With r2SCAN+rVV10, we obtain for a surface C atom (bonded to 3 C, and to C of the adsorbate; level with the adsorbate-free surface's top heavy atom) beside reacted acetic acid (split into C2H3O2 (on C) and H (on C)) on bare diamond(100), with symmetric dimers (2×1) (θ = 0.99 nm⁻²) (remark: other products may be lower) a smallest bonded C–C distance of 1.49 angstrom, a longest C-C bond distance of 1.56 angstrom and a surface–adsorbate C–C bond distance of 1.54 angstrom.

Calculations on a C atom (in C5H5F3O2; bonded to 2 C and O) of reacted trifluoroacetylacetone (enol) (turned into C6H8F3O2 (with CH3 from the slab, on Si)) on α-cristobalite SiO2 (101) with a trimethylsiloxy grafting density of 2.4 nm⁻² and a surface OH density of 2.4 nm⁻² (θ = 0.61 nm⁻²) with r2SCAN+rVV10 (remark: one of several forms of this termination; other products may be lower) yield a smallest bonded C–C distance of 1.34 angstrom, a longest C-C bond distance of 1.49 angstrom, a d_C-O of 1.35 angstrom and a height relative to the topmost heavy atom of the surface before adsorption of 1.9 angstrom.

With r2SCAN+rVV10, we obtain for a C atom (in C4H11N; bonded to 3 C and N) of reacted tBuNH2 (bonded to the surface, from which Cl came loose) on Cl–Si(100)(2×1) with one Si–Cl bond per dimer atom (θ = 0.85 nm⁻²) (remark: other products may be lower) a smallest bonded C–C distance of 1.51 angstrom, a longest C-C bond distance of 1.53 angstrom, a d_C-N of 1.54 angstrom and a height relative to the topmost heavy atom of the surface before adsorption of 1.2 angstrom.